Simulation summary

Neutral interstitial H (Hᵢ) in rhombohedral As3 S1 Sc8 Te4 in R-3m, rhombohedral (32-atom simulation cell) was studied in r2SCAN+SOC, where its density of states within about 0.4 eV of the Fermi energy equals 0.434 states/eV per atom.
Within PBEsol+D3, tetragonal Au4 Sn1 in I4/m, tetragonal is found to have a density of states within about 0.4 eV of the Fermi energy of 0.303 states/eV per atom.